At the transition-state theory on PBEsol with r2SCAN+rVV10's prefactor level, a stepped Au(100) surface with a single Sn adatom at a close-packed step (remark: the same calculation in r2SCAN+rVV10 missed its lab check on barriers) shows a rate per path of descending the step by a hop (25 °C) of 0.00020 s⁻¹, a rate per path of descending the step by a hop (100 °C) of 0.33 s⁻¹, a rate per path of descending the step by a hop (250 °C) of 1500 s⁻¹ and a rate per path of descending the step by a hop (400 °C) of 160000 s⁻¹. At the transition-state theory on r2SCAN+rVV10 level, a single Pd adatom at a B step (with a triangular microfacet) of Cu(111) (remark: this method missed its lab check on barriers) shows a rate per path of descending the step by a hop (25 °C) of 0.11 s⁻¹, a rate per path of descending the step by a hop (100 °C) of 45 s⁻¹, a rate per path of descending the step by a hop (250 °C) of 43000 s⁻¹ and a rate per path of descending the step by a hop (400 °C) of 1.9e+06 s⁻¹. According to transition-state theory on r2SCAN+rVV10, the isolated Bi adatom on Zn(0001) at an A step (square microfacet) (remark: this method missed its lab check on barriers; only a scale, as the barrier is under 3 kT) has a rate per path of descending the step by a hop (25 °C) of 1.7e+11 s⁻¹, a rate per path of descending the step by a hop (100 °C) of 2.6e+11 s⁻¹, a rate per path of descending the step by a hop (250 °C) of 4.2e+11 s⁻¹ and a rate per path of descending the step by a hop (400 °C) of 5.5e+11 s⁻¹. According to transition-state theory on r2SCAN+rVV10, a single Ni adatom at an A step (with a square microfacet) of Re(0001) (remark: this method missed its lab check on barriers) has a rate per path of descending the step by a hop (25 °C) of 41 s⁻¹, a rate per path of descending the step by a hop (100 °C) of 6600 s⁻¹, a rate per path of descending the step by a hop (250 °C) of 2.1e+06 s⁻¹ and a rate per path of descending the step by a hop (400 °C) of 5.3e+07 s⁻¹. At the transition-state theory on r2SCAN+rVV10 with RPBE's prefactor level, a single Ta adatom at a close-packed step of fcc Co(100) (remark: this method missed its lab check on barriers; the adatom is metastable, as it's lower once it enters or rearranges the surface) shows a rate per path of descending the step by a hop (25 °C) of 2e-08 s⁻¹, a rate per path of descending the step by a hop (100 °C) of 0.00021 s⁻¹, a rate per path of descending the step by a hop (250 °C) of 7.6 s⁻¹ and a rate per path of descending the step by a hop (400 °C) of 2600 s⁻¹.